DFT results

r²SCAN gives RhCu₃ [Cmmm] ((001) biaxial strain, ε = -0.75%) a DOS within ~0.2 eV of EF of 0.676 states/eV per atom and a ⟨vF⟩ of 4.137 10⁵ m/s.